{"formula": "SiO2-covered Si3N4 (model 2)", "case": "N atom (bonded to 1 H at 1.01 Å and 3 Si at 1.77 to 2.02 Å; 2.6 Å from the defect's centre; 3.0 Å into the amorphous Si3N4 from the interface) at an N dangling bond (backed by two Si) (charge -1; 1.3 Å into the amorphous Si3N4 from the interface) in a stack", "xc": "r2SCAN ΔSCF on HSE06 geometries", "remark": "atoms' shifts narrowly missed their lab check; one small model of the interface", "N 1s CLS vs. the same atom with the defect absent [eV]": -0.33}
{"formula": "borophosphosilicate glass with three B and two P to 14 Si (modelled as Si28B6P4O75)", "case": "reaction P-O + H2 → P-H + H-O of one molecule with one P-O bond, at the bond with the lowest transition state found", "xc": "r2SCAN+rVV10", "remark": "barely checked against measurements; the glass is a bond-switching model; probably about 0.2 eV too low, to judge by coupled cluster on molecules; a higher saddle may lie on the way; the H passes by way of another atom", "transition-state energy above the molecule's lowest state beside the bond [eV]": 1.05}
{"formula": "the reaction IrCl3* + Si* → IrCl2* + SiCl* on Si-terminated IrSi(011) (axes b < a < c)", "xc": "rev-vdW-DF2", "remark": "this method puts whole depositions too far uphill; a bond is so stretched that an adsorbate may be little more than its pieces", "ΔE_rxn (species adsorbed separately) [eV]": -0.76}
{"formula": "otherwise bare Ge(001)-(2×1)", "case": "reaction Br* + H* → HBr(g) (recombinative desorption) at the two atoms of one dimer (Ge-Br and Ge-H), surface cell area 2.56 nm²", "xc": "HSE06-D3(BJ)//r2SCAN+rVV10", "remark": "r2SCAN+rVV10 missed its lab check on barriers; no saddle was found", "activation barrier [eV]": 2.10}
{"formula": "hexagonal AgGeSc", "sg": "P-62m", "case": "relaxed using the r2SCAN functional", "xc": "HSE06 + Boltzmann transport with a constant mean free path", "remark": "not checked against measurements", "Δρ⊥/ρ0 (orbital, averaged over three axes, Bλ = 100 T·nm) [%]": 3.2, "Δρ⊥/ρ0 (orbital, averaged over three axes, Bλ = 1000 T·nm) [%]": 140, "longitudinal Lorentz-force magnetoresistance Δρ/ρ0 (three-axis mean, B × mean free path = 100 T nm) [%]": 1.3, "longitudinal Lorentz-force magnetoresistance Δρ/ρ0 (three-axis mean, B × mean free path = 1000 T nm) [%]": 25}
{"formula": "the gas-phase dissociative ionization e⁻ + SiBr2I2 → SiBrI2⁺ + Br + 2 e⁻", "xc": "r2SCAN-D4//ωB97X-D3(BJ)", "remark": "not checked against measurements", "reaction threshold energy from thermochemistry at 0 K [eV]": 10.95}
{"formula": "non-crystalline In–Ga–Zn oxide with [In]:[Ga]:[Zn] = 2:1:2", "case": "In atom (with a share of the trapped electrons; neighbours O at 2.15, 2.18, 2.19, 2.24 and 2.41 Å; nearest metal Ga at 2.73 Å; 1.94 Å from the defect) at an O vacancy (charge 0; the missing O was bonded to 1 In and 2 Ga; nearest metals Ga at 1.2 Å, In at 1.9 Å, Ga at 2.1 Å, Ga at 3.3 Å and Zn at 3.4 Å)", "xc": "HSE06 on r2SCAN geometries", "remark": "such values missed their lab check, which had only other elements; a learned potential made the glass; it may ionize in a larger cell; the sign means little, as η is near 1", "indium-115 quadrupolar coupling C_Q [MHz]": -150, "EFG asymmetry parameter η": 0.99}
{"formula": "the gas-phase reaction ZnH(OtBu) → ZnH(OH) + Me2C=CH2", "xc": "transition-state theory on ωB97M-V//PBE0-D3(BJ)", "remark": "not checked against measurements", "log10[k∞(200 °C)/s⁻¹]": -14.1, "log10[k∞(300 °C)/s⁻¹]": -9.1, "log10[k∞(400 °C)/s⁻¹]": -5.7}
{"formula": "water attack on cluster-modeled SiO2 (Si(OH)3-OSiH3) with Si-O bond rupture in aqueous solution", "case": "extra explicit H2O: 2, medium: pure water, mechanism: associative", "xc": "ωB97M-V/SMD//B3LYP-D4", "remark": "this method missed its lab check; the change with temperature is unreliable", "activation free energy at 80 °C (largest rise from the reactants or any earlier minimum) [kJ mol⁻¹]": 106.8, "log10 k (Eyring, per bond, k in s⁻¹, 80 °C, pure water)": -2.9, "activation free energy at 160 °C (largest rise from the reactants or any earlier minimum) [kJ mol⁻¹]": 123.7, "log10 k (Eyring, per bond, k in s⁻¹, 160 °C, pure water)": -2.0}
{"formula": "Mg-doped polar orthorhombic HfO2 (Pca2₁) with Mg on 3.12% of cation sites and charge-compensating vacancies on 1.56% of O sites", "case": "in-plane cell vectors of the polar phase's (001) plane scaled by +1% biaxial strain, own orientation of lowest energy, one special quasi-random Hf31MgO63 cell", "xc": "r2SCAN+rVV10", "V/N_cation [Å3]": 33.36, "mean in-plane stress (tensile positive) [GPa]": 2.4}
{"formula": "bare tungsten(110)", "case": "reaction Si2Cl6 → Si2Cl5* + Cl* at a full inhibitor layer of (dimethylamino)trimethylsilane (bound by SiMe3(NMe2) → SiC5H14N* + ½ H2; 2.0 per nm²), at a gas pressure of 10 Pa, in a 1.48 nm² simulation cell", "xc": "transition-state theory on optB88-vdW//r2SCAN+rVV10", "remark": "not checked against measurements; from a constrained structure, not a true saddle; other bonds change too; the inhibitors move aside, over an unknown barrier; the rate leaves out the wait in a deeper state, so may be far too fast; the top may be a constrained point on the way into the layer; with estimated vibrations", "base-10 logarithm of the per-site net rate in s⁻¹ at 250 °C, assuming no competing reactions": -9.7, "base-10 logarithm of the per-site net rate in s⁻¹ at 400 °C, assuming no competing reactions": -7.7, "base-10 logarithm of the per-site net rate in s⁻¹ at 550 °C, assuming no competing reactions": -6.4}
{"formula": "InGaZnO4 (amorphous, low density, 5.24 g/cm³)", "case": "O atom (neighbours Zn at 1.92 Å (which has 4 O), In at 2.16 Å (5 O), In at 2.38 Å (4 O), In at 2.41 Å (6 O); 2.63 Å from the defect) at an O vacancy holding one H (charge 0; as H on metal; the missing O was bonded to 2 In and 2 Zn; nearest metals In at 2.1 Å, Zn at 2.4 Å, In at 2.4 Å, Zn at 2.6 Å and Ga at 4.1 Å)", "xc": "LAK on r2SCAN geometries", "remark": "a learned potential made the glass; this form is never the stable one in HSE06", "s-projected atomic spin population (PAW sphere) [electrons]": 0.006, "p-projected spin density integrated over the atomic PAW sphere [electrons]": 0.060}
{"formula": "bare RuAl(110)", "case": "O atom (bonded to S) of intact adsorbed SO2, coverage 1.00 per nm²", "xc": "r2SCAN on r2SCAN+rVV10 geometries", "Bader atomic charge q(O) in the electronic ground state [e]": -1.21, "final-state Bader charge of O, including the core-hole charge [e]": -0.77, "Bader electrons gained by the adsorbate upon core-hole creation (overestimates the charge transfer)": 0.82}
{"formula": "4H-silicon carbide", "case": "substitutional cobalt on the silicon site, Si_h site, net magnetic moment 1 μB at q = 0 and 2 μB at q = -1, not the lowest-energy form but a metastable one at q = -1", "xc": "HSE06", "remark": "such values missed their lab check", "Franck–Condon shift dFC in charge state 0, from the geometry of charge state -1 [eV]": 0.32, "mean number of phonons emitted (Huang–Rhys factor) on relaxing in charge state 0 from the charge -1 geometry": 4.8, "effective phonon energy ħΩ in charge state 0, along the 0/-1 configuration coordinate [meV]": 56, "Franck–Condon shift dFC in charge state -1, from the geometry of charge state 0 [eV]": 0.36, "mean number of phonons emitted (Huang–Rhys factor) on relaxing in charge state -1 from the charge 0 geometry": 5.1, "effective phonon energy ħΩ in charge state -1, along the 0/-1 configuration coordinate [meV]": 61}
{"formula": "zinc-blende Ge0.5Si0.5", "case": "hydrogen interstitial defect, modeled as ordered, q = +1 defects at 1E20/cm³, no phonon scattering by electrons or holes", "xc": "HSE06 (partly with r2SCAN force constants) + T-matrix and Boltzmann transport", "remark": "the same calculation in r2SCAN missed its lab check on dopants that give free carriers; the real, disordered material conducts heat much less well; rough, as an atom is too loosely held to be harmonic", "phonon thermal conductivity at 200 K [W m-1 K-1]": 127, "phonon thermal conductivity at 400 K [W m-1 K-1]": 67.1, "phonon thermal conductivity at 600 K [W m-1 K-1]": 47.1}
{"formula": "zinc-blende gallium(III) arsenide", "case": "chromium interstitial defect, each chemical potential set to the energy per atom of the pure element", "xc": "r2SCAN with HSE06 band edges", "remark": "a lower state may be missing; not checked against measurements", "defect formation energy at mid-gap [eV]": 1.93, "favored charge state for the Fermi level at the gap center [e]": 1}
{"formula": "gas-phase dissociation BCl2(OMe)⁻ → BCl2⁻ + OCH3", "xc": "ωB97M-V//ωB97X-D3(BJ)", "remark": "not checked against measurements; the ion is at best metastable", "dissociation energy (T = 0 K) [eV]": 4.03}
{"formula": "bare monoclinic-phase ZrO2 (-111) substrate", "case": "F atom (in C4F4; bonded to C; F-C 1.30 Å) of reacted hexafluorobutadiene (split into C4F4 (on O and Zr) and 2 × F (on Zr)), at a coverage of 0.75/nm²", "xc": "r2SCAN ΔSCF on r2SCAN+rVV10 geometries", "remark": "its lab check passed, but had no case like this; other products may be lower", "BE(F 1s) relative to E_vac of the surface prior to adsorption (single-line experimental calibration) [eV]": 693.32}
{"formula": "non-crystalline In–Ga–Zn oxide with [In]:[Ga]:[Zn] = 2:1:3", "case": "Ga atom (with a share of the trapped electrons; neighbours O at 1.80, 1.88 and 1.91 Å; nearest metal In at 2.87 Å; 1.67 Å from the defect) at an O vacancy (charge 0; the missing O was bonded to 2 In, 1 Ga and 1 Zn; nearest metals Ga at 1.7 Å, In at 2.1 Å, In at 2.4 Å, Zn at 2.7 Å and Zn at 2.9 Å)", "xc": "r2SCAN", "remark": "a learned potential made the glass; it may ionize in a larger cell", "s-electron gain inside the atomic sphere vs. the same atom with no defect": 0.09}
{"formula": "dimerized Si(100)-(2×1), θ(H) = 1 ML, one H on every dimer atom", "case": "reaction Si-H* + GaMe3 → Si-GaMe2* + CH4 (ligand exchange on a hydrogen-ended surface), surface cell area 1.18 nm²", "xc": "r2SCAN+rVV10", "d(H–C) at the TS (bond formed) [Å]": 1.57, "d(Ga–Si) at the TS (bond formed) [Å]": 2.69, "transition-state interatomic distance of the Si–H bond broken in the reaction [Å]": 1.86, "transition-state interatomic distance of the Ga–C bond broken in the reaction [Å]": 2.17, "lower bound on the imaginary mode frequency at the first-order saddle point [cm⁻¹]": 1141}
{"formula": "gaseous Ir(acac)(chd)", "case": "name: (acetylacetonato)(1,3-cyclohexadiene)iridium", "xc": "binary-encounter-Bethe (BEB) theory on Hartree-Fock orbitals with an ωB97M-V threshold", "remark": "not checked against measurements; Hartree-Fock's electronic state may differ from DFT's", "σ_ion (total, electron impact, 50 eV) [Å²]": 32.2, "σ_ion (total, electron impact, 70 eV) [Å²]": 34.4, "σ_ion (total, electron impact, 100 eV) [Å²]": 33.8, "σ_ion (total, electron impact, 200 eV) [Å²]": 27.3, "σ_ion (total, electron impact, 500 eV) [Å²]": 16.2, "σ_ion (total, electron impact, 1000 eV) [Å²]": 9.88}
{"formula": "a shorted capacitor of wurtzite AlN (0001) between W(110) electrodes", "case": "8 cation planes thick, bcc W strained to fit the film, abrupt single-domain model", "xc": "RPBE on r2SCAN+rVV10 geometries", "remark": "the same calculation in HSE06 missed its lab check", "conduction-band offset from the electrode Fermi level (P away from the interface) [eV]": 1.74, "EC − EF at the interface that the polarisation points towards [eV]": 2.58, "hole barrier height for polarization directed away from the interface [eV]": 2.62, "p-type Schottky barrier with polarisation pointing towards the interface [eV]": 1.79}
{"formula": "gaseous AlHMeCl⁺", "case": "doublet, cation of: chlorohydrido(methyl)aluminium", "xc": "ωB97X-D3(BJ)", "zero-point energy [eV]": 1.129, "smallest harmonic wavenumber [cm⁻¹]": 58, "max. harmonic vib. freq. [cm⁻¹]": 3250}
{"formula": "Ge-Ge bond-breaking attack of HF2⁻(aq) on the Ge(GeH3)3-GeH3 cluster model of germanium", "case": "with 3 extra water molecules treated explicitly, 1 mol L⁻¹ etchant, direct pathway involving no adduct", "xc": "PBE0-D3(BJ)/SMD//B3LYP-D4", "remark": "this method missed its lab check", "ΔGRC relative to isolated reactants (T = 25 °C) [kJ mol⁻¹]": 29.4, "relative free energy of the post-cleavage intermediate carrying a new group on its center (25 °C, sum of isolated reactants set to zero) [kJ mol⁻¹]": 162.7, "free energy at 25 °C of the second activated complex (2 hydrogen transfers) relative to the sum of the individual reactant free energies [kJ mol⁻¹]": 175.8, "Gibbs free energy of the product complex relative to the separated reactants at 25 °C [kJ mol⁻¹]": 70.3}